DFT results

formula  system  functional  remark  result
originally bare β-Si<sub>3</sub>N<sub>4</sub>(10-10) where 2 N were replaced by 3 O at 3.0 per nm²  recoil ejection of SiO from the surface, 20.83 eV recoil along the outward surface normal applied to SiO as a unit, bridging ligands included, 1 Si-N, 2 Si-O and 1 O-Si surface bonds, Si 1.04 Å beneath the topmost atom, 1.32 nm² supercell, T = 0 K, single MD trajectory  r²SCAN molecular dynamics  -  Δr<sub>max</sub> of the slab atoms as the ejected SiO comes clear 2.04 angstrom
α-quartz SiO2(0001) with 9.7 geminal silanols per nm², then modified (added HCl: 4.2 per nm²)  recoil ejection of HCl from the surface, kick along the outward normal to the group HCl as a whole, which has no covalent bonds to the surface and whose H lies 0.93 Å below the highest atom, 1.44 nm² cell at 0 K, one trajectory after a recoil of 0.381 eV  r²SCAN molecular dynamics  may be off, as the trajectory didn't conserve energy well  Δr<sub>max</sub> of the slab atoms as the ejected HCl comes clear 1.27 angstrom
reconstructed bare monoclinic HfO<sub>2</sub>(001), then sulfur-substituted (S for O, 11.4 per 100 Å²)  recoil ejection of HfS from the surface, 19.54 eV recoil along the outward surface normal applied to HfS as a unit, bridging ligands included, 2 Hf-O, 4 Hf-S and 2 S-Hf surface bonds, Hf 1.36 Å beneath the topmost atom, 1.06 nm² supercell, T = 0 K, single MD trajectory  r²SCAN molecular dynamics  -  Δr<sub>max</sub> of the slab atoms as the ejected HfS comes clear 2.03 angstrom
clean Al(110) + 6.7 F/nm²  recoil ejection of AlF from the surface, single trajectory, E<sub>recoil</sub> = 4.446 eV, whole-group kick of AlF (shared ligands counted) outward along the surface normal, 7 Al-Al + 1 F-Al anchoring bonds, Al depth 3.85 Å below the highest atom, 0.90 nm² cell at 0 K  r²SCAN molecular dynamics  -  Δr<sub>max</sub> of the slab atoms as the ejected AlF comes clear 1.58 angstrom
(100) surface of TiN, initially bare, where 1.4 N per nm² are each replaced by 3 F  recoil ejection of TiF2 from the surface, TiF<sub>2</sub> (bridging ligands included) given a 9.158 eV kick normal to and out of the surface, 4 Ti-N and 4 F-Ti bonds to the surface, Ti lying 1.79 Å below the top atom, 0.71 nm² lateral cell, 0 K, one MD run  r²SCAN molecular dynamics  -  Δr<sub>max</sub> of the slab atoms as the ejected TiF<sub>2</sub> comes clear 0.25 angstrom